{"compound": "aluminum oxide", "space_group": "#167", "system": "(01-12) cleavage with H occupying interstitial sites on the fracture plane, corundum-type structure, 2.05 H per nm² or 1 per 2 primitive cells of the plane, neutral cell, cut between atomic planes 1.35 Å apart, with O outermost on both sides", "method": "PBEsol on rescaled r²SCAN geometries", "remark": "not checked against measurements; may depend on the slab's thickness", "change in relaxed ideal work of fracture per H atom (energy at the new surface minus that in the bulk, negative if embrittling) [eV]": -1.96, "change in relaxed work of separation ΔW_sep/W_sep,0 relative to the pure crystal [%]": -17.3, "Griffith work of fracture after relaxation (both fracture surfaces together) [J/m2]": 3.04}